Computed values

crystal & symmetry & case & functional & remark & average lateral strain [%] \\
\hline
Sr4ZnIn & P4/mmm & -2.4% [001] uniaxial strain & r2SCAN meta-GGA & - & 0.641 \\
Si5C3 & R3m & +2% [0001] uniaxial strain & r2SCAN meta-GGA & - & -0.332 \\
W2CrSe4Te2 & P3m1 & -3.6% [0001] uniaxial strain & r2SCAN+rVV10 & not the ground state; doubtful & 0.205 \\
MgHg6Te7 & R3m & -0.8% [0001] uniaxial strain & r2SCAN meta-GGA & - & 0.230 \\
GaAl2P2As & I-4m2 & +1.5% uniaxial strain along [110] & r2SCAN meta-GGA & - & -0.466 \\